At the optB88-vdW//rev-vdW-DF2 level, the reaction CH3N(C)CHCN(C)CH3* → CH3N(C)CHC* + CH3NC* on Co(0001) (remark: the same calculation in rev-vdW-DF2 missed its lab check) shows an activation barrier from the adsorbed reactant of 0.69 eV.